Calculated properties

crystal; system; theory; remark; result
amorphous SiO2 surface bearing 4.1 OH per square nanometer; "etch step (*O)2SiF2 + MeOH(g) → (*O)SiF2(OCH3) + *OH (MeOH breaking the Si-O back bond; once the site has reacted with 1 HF), Si site with initial bond lengths Si-F 1.57, 1.58 Å and Si-O 1.59, 1.61 Å, breaking the 1.61 Å bond, 1.45 nm² cell"; transition-state theory on HSE06-D3(BJ)//r²SCAN+rVV10 with a ωB97M-V cluster correction; "r2SCAN+rVV10 missed its lab check on barriers; a higher saddle may lie on the way; one patch of a glass that a learned potential made; one site of one small amorphous model; the surface is metastable, as it has a lower form"; "log10 of the rate of crossing the barrier in s⁻¹ (from the gas at 1 Torr, per free site, 250 °C) -6.0; log10 of the rate of crossing the barrier in s⁻¹ (from the gas at 1 Torr, per free site, 600 °C) -2.9; log10 of the rate constant of crossing the barrier in s⁻¹ (from the adsorbed state, 25 °C) -13.9; log10 of the rate constant of crossing the barrier in s⁻¹ (from the adsorbed state, 250 °C) -2.9; log10 of the rate constant of crossing the barrier in s⁻¹ (from the adsorbed state, 600 °C) 3.0"
bilayer-stepped 4H-SiC(000-1), otherwise H-saturated; "reaction SiH3CH3(g) → SiH2CH3* + H* (dissociative adsorption; SiH2CH3 goes to the C atom and H to the Si atom) at an atom of a step's edge and a top atom bonded to it (bare Si and bare C), surface cell area 2.62 nm²"; transition-state theory on rev-vdW-DF2//r²SCAN+rVV10; r2SCAN+rVV10 missed its lab check on barriers; "log10 of the rate of crossing the barrier in s⁻¹ (from the gas at 1 Torr, per free site, 1100 °C) 1.8; log10 of the rate of crossing the barrier in s⁻¹ (from the gas at 1 Torr, per free site, 1350 °C) 1.9; log10 of the rate of crossing the barrier in s⁻¹ (from the gas at 1 Torr, per free site, 1600 °C) 1.9; log10 of the rate constant of crossing the barrier in s⁻¹ (from the adsorbed state, 1100 °C) 10.6"
β-Si3N4(0001) surface with 6.0 NH2 and 6.0 NH groups per nm²; etch step (*N)2(*NH)SiF + CH2F2(g) → (*N)2SiF2 + *NH(CH2F) (CH2F2 breaking the Si-N back bond (to *NH)), surface unit cell of 1.50 nm²; transition-state theory on RPBE//r²SCAN+rVV10; r2SCAN+rVV10 missed its lab check on barriers; "log10 of the rate of crossing the barrier in s⁻¹ (from the gas at 1 Torr, per free site, 25 °C) -79.5; log10 of the rate of crossing the barrier in s⁻¹ (from the gas at 1 Torr, per free site, 250 °C) -45.2; log10 of the rate of crossing the barrier in s⁻¹ (from the gas at 1 Torr, per free site, 600 °C) -26.7"
Si(100)-(2×1), with one Cl on each dimer atom; "etch step (*Si)2CCl2 + HCl(g) → (*Si)CHCl2 + *SiCl (HCl breaking the C-Si back bond; once the site has reacted with 1 Cl2; C in place of the reacting Si atom), 1.18 nm² cell"; transition-state theory on HSE06-D3(BJ)//r²SCAN+rVV10 with a ωB97M-V cluster correction; "r2SCAN+rVV10 missed its lab check on barriers; a lower path may exist; includes the strain of a crowded layer"; "log10 of the rate of crossing the barrier in s⁻¹ (from the gas at 1 Torr, per free site, 25 °C) -35.4; log10 of the rate of crossing the barrier in s⁻¹ (from the gas at 1 Torr, per free site, 250 °C) -18.9; log10 of the rate of crossing the barrier in s⁻¹ (from the gas at 1 Torr, per free site, 600 °C) -10.0; log10 of the rate constant of crossing the barrier in s⁻¹ (from the adsorbed state, 25 °C) -29.7; log10 of the rate constant of crossing the barrier in s⁻¹ (from the adsorbed state, 250 °C) -12.5"
Si(001)-(2×1):H surface, apart from the reacting sites; "reaction SiH2Cl2(g) → SiH2Cl* + Cl* (dissociative adsorption; SiH2Cl goes to the As atom and Cl to the Si atom) at the two atoms of one dimer (bare Si and bare As), surface cell area 2.36 nm²"; transition-state theory on RPBE//r²SCAN+rVV10; "r2SCAN+rVV10 missed its lab check on barriers; a barrierless path may exist; a lower path may exist"; "log10 of the rate of crossing the barrier in s⁻¹ (from the gas at 1 Torr, per free site, 400 °C) -8.1; log10 of the rate of crossing the barrier in s⁻¹ (from the gas at 1 Torr, per free site, 600 °C) -5.8; log10 of the rate of crossing the barrier in s⁻¹ (from the gas at 1 Torr, per free site, 800 °C) -4.4; log10 of the rate of crossing the barrier in s⁻¹ (from the gas at 1 Torr, per free site, 1000 °C) -3.4"
Si0.5Ge0.5(100)-(2×1), with one H on each dimer atom; etch step (*Ge)(*GeH)(*Si)Si(OH) + H2O(g) → (*Ge)(*Si)Si(OH)2 + *GeH2 (H2O breaking the Si-Ge dimer bond), at the Si that starts bonded to O at 1.66, Si at 2.36, Ge at 2.40 and Ge at 2.46 Å, whose 2.46 Å bond breaks, 1.22 nm² cell; transition-state theory on HSE06-D3(BJ)//r²SCAN+rVV10; "r2SCAN+rVV10 missed its lab check on barriers; one random arrangement of the alloy"; "log10 of the rate of crossing the barrier in s⁻¹ (from the gas at 1 Torr, per free site, 25 °C) -11.5; log10 of the rate of crossing the barrier in s⁻¹ (from the gas at 1 Torr, per free site, 250 °C) -5.4; log10 of the rate of crossing the barrier in s⁻¹ (from the gas at 1 Torr, per free site, 600 °C) -2.1; log10 of the rate constant of crossing the barrier in s⁻¹ (from the adsorbed state, 25 °C) -8.2; log10 of the rate constant of crossing the barrier in s⁻¹ (from the adsorbed state, 250 °C) 0.5; log10 of the rate constant of crossing the barrier in s⁻¹ (from the adsorbed state, 600 °C) 5.2"
clean Si(001)-2×1, with one Ga atom in the nearest like top site that isn't bonded to the site; reaction SiH3CH3(g) → SiH2CH3* + H* (dissociative adsorption) at the two atoms of one dimer (bare Si and bare Si), 2.36 nm² cell; transition-state theory on HSE06-D3(BJ)//r²SCAN+rVV10; r2SCAN+rVV10 missed its lab check on barriers; "log10 of the rate of crossing the barrier in s⁻¹ (from the gas at 1 Torr, per free site, 400 °C) 3.8; log10 of the rate of crossing the barrier in s⁻¹ (from the gas at 1 Torr, per free site, 600 °C) 3.4; log10 of the rate of crossing the barrier in s⁻¹ (from the gas at 1 Torr, per free site, 800 °C) 3.1; log10 of the rate of crossing the barrier in s⁻¹ (from the gas at 1 Torr, per free site, 1000 °C) 3.0; log10 of the rate constant of crossing the barrier in s⁻¹ (from the adsorbed state, 400 °C) 10.1; log10 of the rate constant of crossing the barrier in s⁻¹ (from the adsorbed state, 600 °C) 10.5"
clean Ge(100)-p(2×2) with buckled dimers; etch step NF3(g) → F (on 1 Ge) + NF2 (on 1 Ge) (NF3 breaking its N-F bond), surface unit cell of 1.28 nm²; transition-state theory on r²SCAN+rVV10; not checked against measurements; "log10 of the rate of crossing the barrier in s⁻¹ (from the gas at 1 Torr, per free site, 25 °C) 3.9; log10 of the rate of crossing the barrier in s⁻¹ (from the gas at 1 Torr, per free site, 250 °C) 3.4; log10 of the rate of crossing the barrier in s⁻¹ (from the gas at 1 Torr, per free site, 600 °C) 3.4; log10 of the rate constant of crossing the barrier in s⁻¹ (from the adsorbed state, 25 °C) 10.6; log10 of the rate constant of crossing the barrier in s⁻¹ (from the adsorbed state, 250 °C) 11.6; log10 of the rate constant of crossing the barrier in s⁻¹ (from the adsorbed state, 600 °C) 12.1"